Calculated properties

1. CH₃ on C₂H₅-precovered Ru(0001) (5.9 C₂H₅/nm²), 1.02 nm² cell: optB88-vdW//rev-vdW-DF2 (remark: the same calculation in rev-vdW-DF2 missed its lab check on clean surfaces) chemisorption or physisorption energy (negative if bound) -1.67 eV, adsorption energy penalty vs. the clean surface (positive = weaker binding) 0.66 eV
2. amorphous ternary oxide containing indium and zinc in a mole ratio of 1 to 1, Zn atom (bonded to 4 O at 1.90 to 2.03 Å) (the lower in coupling of 2 such), defect-free, quenched sample 5: DFT-r2SCAN (remark: such values missed their lab check; a learned potential made the glass) ⁶⁷Zn quadrupolar coupling constant C_Q 18.2 MHz, asymmetry parameter η of the electric field gradient tensor 0.86
3. HF-covered rutile SnO₂(110) (7.0 HF/nm², initially bare), 1.29 nm² cell: r2SCAN+rVV10 (remark: from a provisional projection; sensitive to the slab's thickness) ICOHP(H-O), mean for added H bonded to 1 O -9.09 eV, mean BO(H–O) by ICOBI, added H bonded to 1 O 0.71
4. Cu₂O (Pn3̄m, no. 224), complex of zinc on the copper site and sodium on the copper site, in its lowest form at each charge: DFT-HSE06 (remark: its two charges lie on unlike sites or axes; not checked against measurements) (+/0) CTL above the VBM 1.45 eV, ∂(ε(+1/0) − E_VBM)/∂P -8 meV/GPa, ∂(E_CBM − ε(+1/0))/∂P 32 meV/GPa
5. the reaction SiBrI2* → SiBrI* + I* on Mo/Si-terminated tetragonal MoSi2(110): RPBE//rev-vdW-DF2 (remark: not checked against measurements) reaction energy at infinite separation of the adsorbed species -0.11 eV
6. H atom transfer from adsorbed CH₃N(CH₂)CH₃ to the Al-terminated Ni₂Al₃(101̄1) surface, leaving CH₃N(CH₂)CH₂*: harmonic transition-state theory on optB88-vdW//rev-vdW-DF2 (remark: the same calculation in rev-vdW-DF2 missed its lab check on barriers) log₁₀ of the forward rate constant k_f (s⁻¹) at 200 °C -0.6, log₁₀ of the forward rate constant k_f (s⁻¹) at 300 °C 1.8, log₁₀ of the forward rate constant k_f (s⁻¹) at 400 °C 3.4, log10 of the reverse reaction rate per site in s⁻¹ at unit coverages and 300 °C -3.7
7. SiO₂ (P4₂/mnm, no. 136), rutile-type structure, in tension along [110], other stresses relaxed: DFT-r2SCAN (remark: past the first instability in r2SCAN) transverse strain perpendicular to the loading direction and to [001] at 5% tensile strain 0.5 %, transverse strain perpendicular to the loading direction and to [001] at 7.5% tensile strain 0.9 %, transverse strain perpendicular to the loading direction and to [001] at 10% tensile strain 1.3 %, transverse strain perpendicular to the loading direction and to [001] at 12.5% tensile strain 1.9 %, transverse strain perpendicular to the loading direction and to [001] at 15% tensile strain 2.5 %, transverse strain perpendicular to the loading direction and to [001] at 17.5% tensile strain 3.1 %
8. the reaction Si2H6* + Cl* → SiH3SiH2* + HCl* on Si-terminated tetragonal WSi2(112) precovered with 8.0 Cl per nm², 1.24 nm² cell: harmonic transition-state theory on r2SCAN+rVV10//rev-vdW-DF2 (remark: the same calculation in rev-vdW-DF2 missed its lab check on clean surfaces' barriers; the surface itself rearranges; the layer rearranges into a lower form than its reference; the layer has a lower arrangement that the search missed; the barrier may be too high, as the path starts above the reactants' lowest state; the layer rearranges into a higher form than its reference, and a lower one may exist; may include a further rebuilding of the surface) log10(k_f/s⁻¹) at 200 °C, per site at unit coverages -11.0, log10(k_f/s⁻¹) at 300 °C, per site at unit coverages -7.0, log10(k_f/s⁻¹) at 400 °C, per site at unit coverages -4.3
9. hydroxylated bixbyite In₂O₃(111) bearing 3.4 bridging OH groups per nm², reaction O-H* + SiCl4 → O-SiCl3* + HCl (first ligand exchange), 1.78 nm² cell: RPBE//r2SCAN+rVV10 (remark: not checked against measurements; includes a rearrangement of the surface) E_ads before reaction (negative = bound) 0.08 eV
10. MgCp2 adsorbed on 4H-SiC(0001), with one H on each top Si atom, coverage 1.02 per nm², intact: ωB97M-V//r2SCAN+rVV10 (remark: not checked against measurements) E_slab+ads − E_slab − E_ads,free -0.47 eV
11. wurtzite GaN (P6₃mc, no. 186), complex of tin on the gallium site and manganese on the gallium site, charge 0, spin 5/2, about C1 symmetry, nucleus: Ga with 4 N at 1.91 to 1.96 Å, 3.19 Å from the atom with the most spin: DFT-HSE06 (remark: the isotropic part lacks core polarization) gallium-69 hyperfine parameter along the principal axis of weakest coupling 7.64 MHz, ⁶⁹Ga A-tensor eigenvalue of intermediate magnitude 8.35 MHz, ⁶⁹Ga principal hyperfine coupling constant (largest in magnitude) 9.86 MHz
12. interstitial oxygen near the interface between amorphous ZrO₂ and the underlying amorphous Al₂O₃, 2.6 Å into the amorphous Al2O3 from interface 2, bonded to 2 Al + 1 O at charge +2, bonded to 3 Al at charge -2: TASK (remark: one site in one model; a metastable level in HSE06; the defect moves or rebonds away from this site; not converged with the cell's size; its depth differs with its charge; the same calculation in HSE06 missed its lab check) (-1/-2) charge transition level above the a-ZrO₂ VBM 1.15 eV
13. amorphous ternary oxide containing gallium and zinc in a mole ratio of 1 to 5, Zn atom (bonded to 5 O; 3.86 Å from the defect) at interstitial H (charge -1; as a hydroxyl; nearest metals Zn at 2.4 Å, Zn at 2.5 Å, Zn at 2.5 Å, Zn at 2.8 Å and Zn at 3.1 Å): HSE06 on r2SCAN geometries (remark: such values missed their lab check; a learned potential made the glass; it may ionize in a larger cell; metals trap two of the electrons, and in HSE06 such forms are almost never as stable as charge +1) ⁶⁷Zn quadrupolar coupling constant C_Q -26.2 MHz
14. gaseous C6H5F, name: fluorobenzene: G0W0@ωB97X-D3(BJ)//ωB97X-D3(BJ) (remark: not checked against measurements) electron binding energy of occupied level 13, numbered downward from the highest with degenerate levels taken together 20.2 eV, electron binding energy of occupied level 14, numbered downward from the highest with degenerate levels taken together 20.5 eV, electron binding energy of occupied level 15, numbered downward from the highest with degenerate levels taken together 23.9 eV, electron binding energy of occupied level 16, numbered downward from the highest with degenerate levels taken together 24.0 eV, electron binding energy of occupied level 17, numbered downward from the highest with degenerate levels taken together 27.0 eV, electron binding energy of occupied level 18, numbered downward from the highest with degenerate levels taken together 37.8 eV
15. InF₃ + CH₃C(O)OH → In(CH₃C(O)O)F₂ + HF (protonolysis, gas phase): ωB97X-D3(BJ) internuclear separation of the reacting In–F bond in the first reactant 1.92 Å, Mayer bond order of the reacting In-F bond in the first reactant 0.91, In Hirshfeld charge (first reactant) 0.99 e, H–O bond length (reacting bond, second reactant) 0.97 Å, Mayer bond index for the H-O bond that reacts in the second reactant 0.95
16. HfZrO₄ (Pc, no. 7), complex of strontium on the hafnium site and lanthanum on the zirconium site, an ordered alloy, in its lowest form at each charge: DFT-HSE06 (remark: the pair may not be bound; not checked against measurements) lowest principal value of the defect elastic dipole, q = -3, Fermi energy at the valence-band maximum (expansion positive) 29.6 eV, P_2 (principal elastic dipole components ordered P_1 ≤ P_2 ≤ P_3, positive = expansive), q = -3, E_F = E_VBM 40.0 eV, largest principal value of the elastic dipole tensor in charge state -3 with the Fermi level at the VBM (positive for lattice expansion) 54.0 eV